Task: estimate the r²SCAN+rVV10 result for a 2D sheet of Sn2GeZnO4 in Pm (1-layer) (remark: doubtful).
Answer: E_vac − E_CBM 2.4 eV

When SnO (P4/nmm) is measured, the electron affinity is 3.8 eV (printed film about 4 nm thick, UPS).
Q: What does DFT-LDA give for a sheet of alpha-SnO in P4/nmm (2 layers)?
A: The E_vac − E_CBM is 4.0 eV.

Q: What does DFT (r2SCAN) give for a (110)-oriented slab of silicon dioxide (approximately 12 Å thick)?
A: The E_vac − E_CBM is 4.2 eV.

Q: What does rSCAN give for an ordered Ga0.5Al0.5P(100) slab in Pmn21 (t_film = 5.8 Å)?
A: The E_vac − E_CBM is 4.6 eV.

Q: What does HSE06@PBE give for a silicon(110) slab in C2/m (H-capped slab of thickness 10.2 Å)?
A: The E_vac − E_CBM is 3.2 eV.

In experiments on HfO2 (phase not stated), the electron affinity is 2.7 eV.
Task: estimate the RPBE result for a t-hafnium dioxide(100) slab (t_film = 9.0 Å).
Answer: E_vac − E_CBM 1.8 eV

Task: estimate the hybrid DFT (HSE06) result for a TiBrCl(100) slab in P4/nmm (t_film = 11.5 Å).
Answer: E_vac − E_CBM 3.1 eV

Q: What does HSE06@PBE give for a cotunnite-type calcium hydride(010) slab in Pnma (t_film = 3.5 Å)?
A: The E_vac − E_CBM is 1.3 eV.

In the lab, InN (P63mc) shows an electron affinity of 5.8 eV (approximate).
Q: What does DFT (r2SCAN) give for a wurtzite indium(III) nitride(10-10) slab (t_film = 6.1 Å)?
A: The E_vac − E_CBM is 4.5 eV.

Q: What does vdW-DF2 give for a 2D sheet of 1T-hafnium disulphide in P-3m1 (3 monolayers)?
A: The E_vac − E_CBM is 5.4 eV.

Task: estimate the HSE06@PBE result for a neutral S-site vacancy in a sheet of ordered Sn0.5Ge0.5S2 (supercell size: 24 atoms) (remark: doubtful).
Answer: E_vac − E_CBM 5.2 eV

Q: What does TPSS give for an ordered Ge0.5Sn0.5O2(010) slab in Cmmm (t_film = 6.6 Å)?
A: The E_vac − E_CBM is 6.1 eV.

Task: estimate the DFT-LDA result for a MgZn2S3(010) slab in Cc (t_film = 17.2 Å).
Answer: E_vac − E_CBM 3.6 eV

Task: estimate the PBE+D3 result for a BiSbSeTe2(010) slab in Cm (t_film = 8.5 Å).
Answer: E_vac − E_CBM 4.0 eV

Q: What does PBE+D3(BJ) give for a GeSi2N4(010) slab in P21/m (t_film = 5.9 Å)?
A: The E_vac − E_CBM is 4.5 eV.

Q: What does hybrid DFT (HSE06) give for an ordered Zr0.5Ti0.5O2(100) slab in I-4m2 (t_film = 3.9 Å)?
A: The E_vac − E_CBM is 3.1 eV.

Q: What does PBE+D3(BJ) give for a 2D sheet of CdI2-type H2ZnO2 (3 monolayers)?
A: The E_vac − E_CBM is 1.5 eV.

Q: What does DFT (PBE) give for a β-sodium disulfide(11-20) slab (t_film = 6.7 Å)?
A: The E_vac − E_CBM is 2.6 eV.

Measurements on TiO2 (rutile, P42/mnm) find an electron affinity of 4 eV.
Q: What does rVV10 give for a rutile titania(110) slab (t_film = 12.9 Å)?
A: The E_vac − E_CBM is 5.4 eV.

Task: estimate the PBE0@PBE result for a 2D sheet of ordered GeS0.5Se0.5 in Pmc21 (2 monolayers) (remark: doubtful).
Answer: E_vac − E_CBM 3.1 eV

Task: estimate the DFT (PBEsol) result for an ordered Ga0.5Al0.5N(11-20) slab in P3m1 (t_film = 9.4 Å).
Answer: E_vac − E_CBM 3.5 eV

Task: estimate the DFT (r2SCAN) result for a 2D sheet of WMoS3Se in Cm (1-layer) (remark: doubtful).
Answer: E_vac − E_CBM 4.2 eV

When Bi2Te3 (R-3m) is measured, the electron affinity is 5.2 eV.
Task: estimate the DFT-LDA result for a 2D sheet of tellurobismuthite (bismuth(III) telluride) (2 monolayers).
Answer: E_vac − E_CBM 4.5 eV

Q: What does DFT (PBE) give for an ordered Ga0.4Al0.6Sb(100) slab in C2 (t_film = 14.5 Å)?
A: The E_vac − E_CBM is 4.1 eV.